{"formula": "La4 Pd1 Pt1 Zn2", "sg": "No. 25", "xc": "PET-OMat-S (machine-learned potential)", "E_f [eV atom⁻¹]": -0.6}
{"formula": "Sn1 Ti1 Zn1", "sg": "No. 194", "case": "on the lattice of TiZnAl", "xc": "HSE12s", "electronic DOS in a window of about ±0.2 eV centered on the Fermi energy [states/eV per atom]": 0.770, "second-order elastic constant C11 [GPa]": 70.43, "second-order elastic constant C12 [GPa]": 393.9, "second-order elastic constant C13 [GPa]": 141.1, "second-order elastic constant C33 [GPa]": 238.9, "second-order elastic constant C44 [GPa]": 76.97}
{"formula": "N", "sg": "Immm", "xc": "HSE06+D3", "maximum first-shell bond length around nitrogen [Å]": 1.102}
{"formula": "ordered InAs0.875Sb0.125", "sg": "No. 146", "xc": "PBEsol", "E_f [eV atom⁻¹]": -0.1}
{"formula": "In2 Pd3 Sn3", "sg": "No. 166", "case": "at 20 GPa", "xc": "LDA", "electronic DOS in a window of about ±0.2 eV centered on the Fermi energy [states/eV per atom]": 0.362}
{"formula": "Ga1 Mn1 Ru2", "sg": "No. 166", "case": "+1.5% biaxial strain in the (10-10) plane", "xc": "r2SCAN", "magnetic moment per atom [μB per atom]": 0.0}
{"formula": "C4H6N6O3", "sg": "No. 15", "case": "-2.4% biaxial strain in the (001) plane", "xc": "HSE06+D3", "maximum first-shell bond length around oxygen [Å]": 1.351}
{"formula": "4H-SnS2", "sg": "P63mc", "xc": "rev-vdW-DF2", "atomic volume [Å^3/atom]": 23}
{"formula": "Ge1 In1 Te2", "sg": "No. 123", "xc": "SevenNet-0 (machine-learned potential)", "atomic volume [Å^3/atom]": 29}
{"formula": "Ag3 Pt1", "sg": "No. 221", "xc": "HSE06", "electronic DOS in a window of about ±0.2 eV centered on the Fermi energy [states/eV per atom]": 0.220, "Fermi-surface average of vF [10⁵ m/s]": 10.51, "GH [GPa]": 39.66, "VRH-averaged elastic modulus E [GPa]": 107.5, "energy difference ΔE with respect to the I4/mmm phase [meV atom⁻¹]": -6.16, "isotropic Poisson ratio (VRH)": 0.355}
{"formula": "Br1 Po1 Sb1", "sg": "No. 156", "xc": "HSE06+D3(BJ)", "calculated min. direct gap [eV]": 0.513, "harmonic mean of the directional hole effective masses [m₀]": 0.139}
{"formula": "Ge4 Pd3 Sr2 Zn1", "sg": "No. 115", "xc": "PBEsol", "electronic DOS in a window of about ±0.2 eV centered on the Fermi energy [states/eV per atom]": 0.446}
{"formula": "Cu2 F8 Mg1", "sg": "No. 97", "xc": "PET-MAD-S 1.6 (machine-learned potential)", "E_f [eV atom⁻¹]": -2.1}
{"formula": "AlGa3TeSeS2", "sg": "P1", "case": "P1 order with 50% unlike pairs", "xc": "LDA", "remark": "doubtful", "harmonic mean of the directional hole effective masses [m₀]": 0.355}
{"formula": "SrZnO2", "sg": "R-3m", "case": "-1% biaxial strain in the (10-10) plane", "xc": "MACE-MPA-0 (machine-learned potential)", "strain energy [meV atom⁻¹]": 1.624, "mean in-plane stress σ∥ (positive = tensile) [GPa]": -1.341}
{"formula": "Ag2 Cu1 Fr3 P2", "sg": "No. 12", "xc": "r2SCAN", "electron band mass [m₀]": 0.32}